With r2SCAN meta-GGA, we obtain for a neutral N vacancy (site 4 of 5) in Ga3Al3N5P in Pm, no. 6 (24-atom cell) a mean outward shift of the defect site's first shell of neighbours of -0.018 Å and a largest shift of a host atom of 0.244 Å.

With PET-OMAD-S (machine-learned potential), we obtain for ScCuGa2 in Cmcm, no. 63 (remark: without LO-TO splitting) a highest zone-center phonon of 250 cm⁻¹.

With r2SCAN meta-GGA, we obtain for the (1 1 0) surface plane of Ca5AuZn4 in P4/mmm, no. 123 (5.1 Å film) a density of states within about 0.2 eV of the Fermi level of 0.588 states/eV per atom.

Calculations on CoAg in P-3m1, no. 164 with EAM (force field) yield a lowest optical phonon at the zone centre (negative if imaginary) of 61.65 cm⁻¹.

With HSE12s, we obtain for BeZnSnGeP4 in I-4, no. 82 a hole mass (harmonic mean over directions) of 0.242 m_e and an energy of mixing from Be2SnGeP4 and Zn2SnGeP4 in the I-4 structure of 22.33 meV/atom.

With DFT-LDA, we obtain for a (010) surface slab of Ga3Al2NP4 (about 8 Å thick (on the ordered crystal's own axes), with As for the outermost P) an electron affinity of 4.05 eV.

Calculations on neutral interstitial Co in MgCo in Fd-3m, no. 227 (24-atom cell) with r2SCAN meta-GGA yield a largest shift of a host atom of 0.164 Å.

With GGA-PBEsol, we obtain for a (100) surface slab of La2AgSn2 (about 8 Å thick (on the ordered crystal's own axes)) a calculated band gap of 0.00 eV.

With DFT-LDA, we obtain for a two-dimensional crystal of ordered ZrSe0.5Te1.5 in P-3m1, no. 164 (2 layers) a density of states within about 0.2 eV of the Fermi level of 0.210 states/eV per atom.

Calculations on the (110) surface of Ti3VCo4 in P4/mmm (10.4 Å film) with r2SCAN meta-GGA (remark: doubtful) yield a mean distance to the nearest neighbour of 2.480 Å, a distance between the film's outermost nuclei of 8.619 Å and a shortest distance between two atoms of 2.397 Å.

Calculations on Y2IrIn in P4/mmm with HISS yield a mean Fermi velocity of 4.330 10⁵ m/s.

With rVV10, we obtain for Zr2TaS6 in C2/m, no. 12 a lowest optical phonon at the zone centre (negative if imaginary) of 66.57 cm⁻¹.

Calculations on a neutral Pt vacancy (12-fold site) in Pt5TlAs in P4/mmm, no. 123 (28-atom cell) with vdW-DF-C09 yield a density of states within about 0.4 eV of the Fermi level of 0.283 states/eV per atom.

With optB88-vdW, we obtain for SrCaCuSb in I-4m2, no. 119 an elastic Debye temperature of 242.2 K.

With HSE06 hybrid DFT, we obtain for a (010) surface slab of LuYO4 (about 7 Å thick (on the ordered crystal's own axes), with Dy for the outermost Lu) an ionization energy of 5.13 eV.

Calculations on a Zr-on-Ta substitution (site 1 of 2) in TaRh in Pmma, no. 51 (1 in 12) with r2SCAN+SOC yield a density of states within about 0.4 eV of the Fermi level of 0.808 states/eV per atom.

Calculations on Sc2RhGa3 in P63/mmc with GGA-PBEsol yield an elastic constant C33 of 253.7 GPa, an elastic constant C44 of 97.40 GPa, a Poisson's ratio (Hill average) of 0.232, a longitudinal speed of sound in a polycrystal of 5.801 km/s, a transverse speed of sound in a polycrystal of 3.427 km/s and an elastic Debye temperature of 445.5 K.

With r2SCAN meta-GGA, we obtain for the (001) surface of CoNi2Sn4 in C2/m (15.0 Å film) a mean distance to the nearest neighbour of 2.539 Å, a distance between the film's outermost nuclei of 13.01 Å and a shortest distance between two atoms of 2.486 Å.

Calculations on the (110) surface of HfZrTi2N4 in P4mm (4.4 Å film) with HSE06 hybrid DFT yield a calculated band gap of 0.00 eV.

Calculations on the (1 0 0) surface plane of Pb3S2Se in Immm, no. 71 (10.5 Å film) with LAK yield a calculated band gap of 0.39 eV.

With r2SCAN meta-GGA, we obtain for a neutral Ti-on-Mo antisite defect (site 2 of 3) in Hf2TiMo3N6 in P1, no. 1 (36-atom cell) a mean outward shift of the defect site's first shell of neighbours of -0.034 Å and a largest shift of a host atom of 0.070 Å.

Calculations on the (11-20) surface plane of ordered Sn0.8Ge0.2Te in R-3m, no. 166 (4.4 Å film) with r2SCAN meta-GGA yield an ionization energy of 4.51 eV.

Calculations on a neutral O vacancy (3-fold site) in NaNiAsO4 in P-1, no. 2 (42-atom cell) with HSE06 hybrid DFT yield a calculated widest gap near the Fermi level of 3.461 eV, a calculated gap between filled and empty levels of 3.461 eV, a net spin moment of the cell of 12 μB and a largest spin moment on one atom of 1.750 μB.

Calculations on the (0 0 1) surface plane of MnPd10 in C2/m, no. 12 (5.9 Å film) with GGA-PBEsol yield a work function of 4.96 eV.

Experimentally, Tl2CdGeSe4 (I-42m) has a band gap of 1.71 eV (tetragonal). Calculations on Tl2CdGeSe4 in I-42m, no. 121 with HSE06 hybrid DFT yield a calculated smallest direct gap of 1.272 eV.

Calculations on a Se-on-O substitution (5-fold site) in Cs3ReO4 in Imm2, no. 44 (1 in 16) with HSE06 hybrid DFT yield a calculated widest gap near the Fermi level of 2.336 eV and a calculated gap between filled and empty levels of 2.336 eV.

With r2SCAN meta-GGA, we obtain for a Rh-on-Nb substitution in cubic pyrochlore Ca2Nb2O7 (1 in 8) a substitution energy of 8.48 eV.

With GGA-PBEsol, we obtain for Pb substituting for Tl in Tl2TcF6 in P-3m1 (1 in 6) (remark: doubtful: the average over energy may be far from the value at the Fermi level itself, and can even change the other way) a density of states within about 0.4 eV of the Fermi level of 0.919 states/eV per atom.

With GGA-PBEsol, we obtain for Mg4PdZn2 in R-3m, no. 166 a formation energy of -0.23 eV per atom.

Calculations on GaNbO4 in I41md with r2SCAN+rVV10 yield a formation energy of -2.57 eV per atom.

With r2SCAN meta-GGA, we obtain for the (1 0 1) surface plane of Pt2Ag3 in I4/mmm, no. 139 (5.5 Å film) a surface energy of 1.43 J/m².

With rVV10, we obtain for a two-dimensional crystal of TiSe2 in R-3m, no. 166 (1 layer) (remark: doubtful) a work function of 5.42 eV.